formula, symmetry, system, functional, remark, result
V2Pt9Au, P4/mmm, "Ni substituting for Pt (site 4 of 4), 1 in 18", r2SCAN, doubtful, ΔE_sub 0.20 eV
Ca₃Co₄Ga₂(0 1 0) surface, C2/m, 6.1 Å slab, PBEsol, -, average nearest-neighbor distance 2.486 Å; slab thickness between the outermost nuclei 4.827 Å; min. internuclear distance 2.245 Å
MoSn2O6, P42/mnm, "(001) surface, 14.6 Å film", PBEsol, -, surface energy per unit area 0.23 J m-2
Sr2Mg6Zn3, P-62m, "(10-10) surface, 14.7 Å film", r2SCAN, -, average nearest-neighbor distance 2.855 Å; slab thickness between the outermost nuclei 12.80 Å; min. internuclear distance 2.646 Å
Sc8C3Se4O, R-3m, "neutral Sc vacancy (next to 3 C), 32-atom cell, from the pure elements", PET-OMat-S (machine-learned potential), -, E_form 4.55 eV
Ni3CuAl2, P4/mmm, -, PET-OMat-S (machine-learned potential), -, C11 169.2 GPa; C12 172.9 GPa; C13 141.3 GPa; C33 222.2 GPa; C44 110.8 GPa
Mg₂Au₂Ag, P4/mbm, "neutral antisite Au on the Mg sublattice, 30-atom supercell, elemental reference states", vdW-DF2, -, E_form 1.12 eV
Pd4Ni5, I4/mmm, "(110) surface, 11.0 Å film", PET-OMat-S (machine-learned potential), -, surface energy per unit area 1.62 J m-2
K2CuIrH6, P-3m1, -, LDA, -, heat of formation -0.40 eV per atom
Ga₄BAs₅, R3m, "neutral B vacancy, 40-atom supercell, elemental reference states", PBEsol, doubtful, E_form 0.12 eV
Zr₂MoCu, -, "(110) thin film, thickness t ≈ 7 Å", PBEsol, -, work function Φ 4.27 eV
Sc4FeRh3, I4/mmm, "neutral Rh vacancy (site 1 of 2), 32-atom cell", PBEsol, -, DOS within ~0.4 eV of EF 0.584 states/eV per atom
Y₄ZnAl₃(1 1 0) surface, P4/mmm, 7.5 Å slab, r2SCAN, -, work function Φ 3.67 eV
GaBP₂, Cmmm, -, PBEsol, -, polycrystalline longitudinal sound velocity 7.319 km s⁻¹; transverse wave speed cT in a polycrystalline solid 4.253 km s⁻¹; ΘD (elastic) 553.0 K
CaMg2Rh, Pnma, "neutral Mg-on-Ca antisite, 32-atom cell, from the pure elements", AM05, doubtful: it includes the strain energy of another functional's geometry, E_form 0.46 eV
MnPt₄Ni₅(1 1 0) surface, P4/m, 8.4 Å slab, HSE06, -, calculated Eg 0.00 eV